Computed values

We ran r2SCAN ΔSCF on r2SCAN+rVV10 geometries on a surface O atom (bonded to 3 Mo, and to Ti of the adsorbate; 0.1 Å above the adsorbate-free surface's top heavy atom; one of 2 alike) beside reacted Ti(OiPr)4 (split into C9H21O3Ti (on Mo and O) and C3H7O (on Mo)) on Mo(110) surface with a 1/2 ML (2×1) oxygen overlayer in threefold sites (coverage 0.55 per nm²) (remark: its lab check passed, but had no case like this; other products may be lower) and found that its O 1s binding energy (referenced to the Fermi level, calibrated to one measured line) is 530.56 eV. When $\mathrm{Be_{Ge}}$ in alpha-quartz GeO$_2$ [P3$_1$21, No. 152] is calculated with r2SCAN, the net atomic charge of Be from Bader analysis, defect charge state +3 is 1.77 e, the net atomic charge of Be from Bader analysis, defect charge state +2 is 1.76 e and the net atomic charge of Be from Bader analysis, defect charge state -2 is 1.77 e. When the reaction HCl(g) → HCl(surface, split or whole) on hydroxylated monoclinic ZrO$_2$(001) with 7.5 μ-OH per nm², after adsorbing 3.7 HCl/nm² (1.07 nm² cell) is calculated with r2SCAN+rVV10 (remark: not checked against measurements), the average ΔE of reaction over the coverage range from zero to the present coverage is -1.51 eV and the average ΔE of reaction over the coverage range from 1.9 per nm² to the present coverage is -1.38 eV. When an O atom (neighbours Ga at 1.86 Å (which has 4 O), In at 2.11 Å (5 O), In at 2.11 Å (5 O); 2.7 Å from the defect) at an O vacancy holding two H (charge 0; as two H on metals; the missing O was bonded to 2 In, 1 Ga and 1 Zn; nearest metals In at 2.0 Å, Ga at 2.3 Å, Zn at 2.6 Å, In at 2.6 Å and Zn at 3.5 Å) in a-InGaZnO$_4$ at a low density of 4.75 g/cm³ is calculated with HSE06 on r2SCAN geometries (remark: such values missed their lab check; a learned potential made the glass; includes a lasting rearrangement of the glass), the ¹⁷O QCC (C_Q) is 5.63 MHz and the electric-field-gradient (EFG) asymmetry η is 0.56. We ran r2SCAN+rVV10 on the etch step (*Si)3Si(OH) + HCl(g) → (*Si)2SiCl(OH) + *SiH (HCl breaking the Si-Si back bond) on (111)-oriented Si with 100% of its top-layer atoms carrying one OH apiece (1.15 nm² cell) (remark: a proton is already shared or passed in the adsorbed state) and found that its ΔZPE for reactant adsorption is 0.03 eV. When a Ga vacancy near the HfO$_2$/GaN(0001) interface (6.1 Å into the GaN from interface 1, the Ga face, (0001), of GaN against HfO2, at a site bonded to 4 N) is calculated with HSE06 (remark: one site in one model; a metastable level; this method missed its lab check), the ε$_{vert}$(-1→-2) − E$_{VBM}$(GaN) is 2.36 eV, the reorganisation energy released in charge state -2 after vertical charge transition from -1 is 0.62 eV, the ε$_{vert}$(-2→-1) − E$_{VBM}$(GaN) is 1.14 eV, the reorganisation energy released in charge state -1 after vertical charge transition from -2 is 0.59 eV and the ΔQ (-1/-2) is 2.0 amu^½ Å. When an ordered monolayer of the alcohol C10H5F17O (R-OH → RO* + ½ H2, R = 1H,1H,2H,2H-perfluorodecyl) on adsorbate-free RuAl(110) (2.28 molecules per nm², 2 per cell) is calculated with rev-vdW-DF2 (remark: this kind of calculation missed its lab check; r2SCAN+rVV10's magnetism here may be an artefact; such changes were mostly too negative), the work function shift ΔΦ on coating is -0.80 eV. When interstitially dissolved O in the subsurface region of TiSi(210) terminated by Si and Ti (axes b < c < a, the most weakly bound atom of an adsorbed layer of 5.1 O atoms/nm² (5 per cell), with the others left on the surface, most stable site 2.15 to 4.3 Å deep) is calculated with rev-vdW-DF2, the largest O-induced displacement of a host atom (all O atoms in the cell combined) is 0.34 angstrom and the host deformation energy E$_{def}$ (per cell, all O atoms combined) is 1.65 eV. When Si$_3$N$_4$ [P31c, No. 159] (α-Si3N4-type structure, in tension along [2-1-10], other stresses relaxed) is calculated with RPBE, the σ$_{true}$ (tension, ε = 1%) is 3.31 GPa, the σ$_{true}$ (tension, ε = 2.5%) is 8.22 GPa, the σ$_{true}$ (tension, ε = 5%) is 16.1 GPa, the σ$_{true}$ (tension, ε = 7.5%) is 23.6 GPa, the σ$_{true}$ (tension, ε = 10%) is 30.5 GPa and the σ$_{true}$ (tension, ε = 12.5%) is 36.6 GPa. We ran B3LYP-D4/C-PCM on the second transition state in the aqueous cleavage of the Si-N bond of SiF2-NH in the ring SiF2NH(SiH2NH)2 (a cluster model of silicon nitride) by water (helped by H3PO4) (3 further explicit waters, etchant at 1 mol/L, associative path; at this point: H transfer) and found that its length of the Si–N bond to the leaving group is 1.732 angstrom and its abs(ν$_{imag}$) is 898 cm^-1. When a periodically ordered alloy containing 1 Ca_Ru per 16 Ru lattice sites in Ru [P6$_3$/mmc, No. 194] (neutral Ru15Ca cell of symmetry P-6m2, in tension along [0001], other stresses relaxed) is calculated with r2SCAN (remark: run without spin, though a magnetic state lies lower at the highest stress), the transverse strain ε$_⊥$ orthogonal to [2$\bar{1}$$\bar{1}$0] and the load under an applied tensile strain of 15% is -2.8 %, the transverse strain ε$_⊥$ orthogonal to [2$\bar{1}$$\bar{1}$0] and the load under an applied tensile strain of 17.5% is -3.2 % and the transverse strain ε$_⊥$ orthogonal to [2$\bar{1}$$\bar{1}$0] and the load under an applied tensile strain of 20% is -3.6 %. When In diffusion by exchange with a vacancy in Ti$_2$AlC [P6$_3$/mmc, No. 194] (on Al's site, paired with a vacancy of Al) is calculated with optB86b-vdW on r2SCAN geometries (remark: the same calculation in r2SCAN missed its lab check; diffusion in real samples may be far faster), the Q with thermal equilibrium vacancies (relative to bulk Al) is 3.70 eV.